DFT results

hexagonal K6TaAs4 (P63mc)
functional: r²SCAN+rVV10
3p-projected electron count per K site in the occupied bands: 6.0
occupied K 3p band center relative to the Fermi level: -14.37 eV
5d-projected electron count per Ta site in the occupied bands: 3.8
4s-projected electron count per As site in the occupied bands: 1.7
occupied As 4s band center relative to the Fermi level: -9.41 eV
4p-projected electron count per As site in the occupied bands: 4.3

Cs2PuI2Cl4 (C2/m)
functional: r²SCAN+U
5p-projected electron count per Cs site in the occupied bands: 6.0
VBM-referenced center of mass of the occupied Cs 5p partial DOS: -6.87 eV
6d-projected electron count per Pu site in the occupied bands: 2.3
5f-projected electron count per Pu site in the occupied bands: 4.9
VBM-referenced center of mass of the occupied Pu 5f partial DOS: -1.82 eV
5p-projected electron count per I site in the occupied bands: 5.3

monoclinic PbBi4S7 (Cm)
functional: r²SCAN+rVV10
3p-projected electron count per S site in the occupied bands: 4.7
VBM-referenced center of mass of the occupied S 3p partial DOS: -2.25 eV

orthorhombic Ti8CrSb2 (Immm)
functional: DFT-r2SCAN
5p-projected electron count per Sb site in the occupied bands: 3.9
occupied Sb 5p band center relative to the Fermi level: -4.27 eV

Hf2RhZn (P4/mmm)
functional: DFT-r2SCAN
5d-projected electron count per Hf site in the occupied bands: 3.2
occupied Hf 5d band center relative to the Fermi level: -2.59 eV
4d-projected electron count per Rh site in the occupied bands: 8.3
occupied Rh 4d band center relative to the Fermi level: -3.25 eV
3d-projected electron count per Zn site in the occupied bands: 9.9
occupied Zn 3d band center relative to the Fermi level: -7.66 eV

Mn2PtSb6 (P-31m)
functional: DFT-r2SCAN
3d-projected electron count per Mn site in the occupied bands: 5.6
occupied Mn 3d band center relative to the Fermi level: -3.06 eV
5d-projected electron count per Pt site in the occupied bands: 9.0
occupied Pt 5d band center relative to the Fermi level: -3.92 eV
5s-projected electron count per Sb site in the occupied bands: 1.8
occupied Sb 5s band center relative to the Fermi level: -9.41 eV

rhombohedral vanadium(IV) telluride (R-3m)
functional: r²SCAN+rVV10
3d-projected electron count per V site in the occupied bands: 3.9
occupied V 3d band center relative to the Fermi level: -1.80 eV
5s-projected electron count per Te site in the occupied bands: 1.9
occupied Te 5s band center relative to the Fermi level: -11.24 eV
5p-projected electron count per Te site in the occupied bands: 4.3
occupied Te 5p band center relative to the Fermi level: -2.89 eV

Ca3Au4Ge4 (Immm)
functional: DFT-r2SCAN
5d-projected electron count per Au site in the occupied bands: 9.7
occupied Au 5d band center relative to the Fermi level: -5.08 eV
4s-projected electron count per Ge site in the occupied bands: 1.6
occupied Ge 4s band center relative to the Fermi level: -8.75 eV
4p-projected electron count per Ge site in the occupied bands: 3.5
occupied Ge 4p band center relative to the Fermi level: -2.99 eV